{"formula": "Ni2Al3", "sg": "P-3m1", "case": "randomly placed Al atoms on Ni sites, 6.0 per 100 lattice sites, or 15% of the Ni sites", "xc": "GGA-PBEsol", "shortest Ni–Ni distance [angstrom]": 2.64, "closest Ni···Al contact [angstrom]": 2.29, "shortest Al–Al distance [angstrom]": 2.48}